Simulation summary

Compound  Case  Method  Substitution energy [eV]
CsCl-type CuPd  point defect Mn_Cu, 1 of 16 replaced  GGA-PBEsol  -0.51